Simulation summary

β-Si3N4 (P63/m), C on Si's site next to interstitial H, net spin 0 μB at charge +1 and 1 μB at charge 0 by r2SCAN + one-dimensional multiphonon theory with HSE06 coupling (remark: one charge is never the lowest (negative U); one vibration describes it poorly; other routes probably dominate; such values missed their lab check badly, and real capture can be far faster) => σ_n (direct multiphonon, 300 K, q = +1) 7.1e-21 cm²
iodine adatom on the silicon-terminated NbSi2(10-12) surface by r2SCAN+rVV10//rev-vdW-DF2 (remark: the same calculation in rev-vdW-DF2 missed its lab check) => adsorption energy E_ads (negative = bound) -2.89 eV, formation energy (reference species: HI(g), H2(g)) -1.80 eV
gaseous AgF2⁺, triplet, cation of: silver difluoride by ωB97M-V//ωB97X-D3(BJ) (remark: the singlet is spin-contaminated, so the true gap is probably about twice this; a ground state's spin is unsure) => ΔE(triplet → singlet) excluding zero-point energy 0.01 eV
Cu2As (P4/nmm) by DFT-HSE06 (remark: not checked against measurements) => ballistic-limit conductance per cross-sectional area, current crossing the (001) plane 0.577 ×10¹⁵ S/m², ballistic-limit conductance per cross-sectional area, current crossing the (100) plane 0.760 ×10¹⁵ S/m², ballistic-limit conductance per cross-sectional area, current crossing the (110) plane 0.759 ×10¹⁵ S/m², ballistic-limit conductance per cross-sectional area, current crossing the (101) plane 0.703 ×10¹⁵ S/m², ballistic-limit conductance per cross-sectional area, current crossing the (111) plane 0.729 ×10¹⁵ S/m², orientation-averaged ballistic conductance per unit area 0.703 ×10¹⁵ S/m²
otherwise H-terminated Si(001)-(2×1), reaction AsH3(g) → AsH2* + H* (dissociative adsorption) at the two atoms of one dimer (bare Ge and bare Ge), slab model with a 2.36 nm² lateral cell by r2SCAN+rVV10 (remark: not checked against measurements) => energy of adsorption before reaction, with negative values for bound states -0.76 eV, energy of reaction, from isolated reactants to product -2.03 eV
amorphous InGaZnO4 with a low mass density of 5.24 g cm⁻³, H on metal at an O vacancy holding one H (charge -1; with two electrons trapped on metals) by LAK on r2SCAN geometries (remark: such values missed their lab check, which had only other elements; a learned potential made the glass; some sites may ionize in a larger cell; some sites include a lasting rearrangement of the glass; most sites are probably less stable than at charge +1) => mean abs(C_Q) for ²H over 24 sites 0.071 MHz, min abs(C_Q) for ²H over 24 sites 0.042 MHz, ²H C_Q magnitude (max. of 24 sites) 0.098 MHz, 1σ scatter of absolute ²H C_Q values over 24 sites 0.015 MHz, size of the quadrupole coupling C_Q of ²H (mean over the 4 sites where it's bonded to 1 Ga) 0.081 MHz, size of the quadrupole coupling C_Q of ²H (mean over the 9 sites where it's bonded to 1 Ga and 1 Zn) 0.073 MHz
I-transfer step from adsorbed IrI3 to the Ir(111) surface, IrI3* → IrI2* + I* by harmonic transition-state theory on rev-vdW-DF2 (remark: this method missed its lab check on barriers) => log10 of the forward rate coefficient in s⁻¹ at 200 °C 10.1, log10 of the forward rate coefficient in s⁻¹ at 300 °C 10.5, log10 of the forward rate coefficient in s⁻¹ at 400 °C 10.8, log10 of the backward rate constant in site⁻¹ s⁻¹ at 300 °C and unit coverages 10.1
B20 PtAl, r2SCAN-optimized geometry by PBEsol + Boltzmann transport with a constant mean free path (remark: not checked against measurements) => three-axis average of the transverse orbital MR at a field-mean free path product of 100 T nm 1.7 %, three-axis average of the transverse orbital MR at a field-mean free path product of 1000 T nm 71 %, longitudinal orbital magnetoresistance Δρ/ρ at Bℓ = 100 T nm, averaged over three axes 0.40 %, longitudinal orbital magnetoresistance Δρ/ρ at Bℓ = 1000 T nm, averaged over three axes 11 %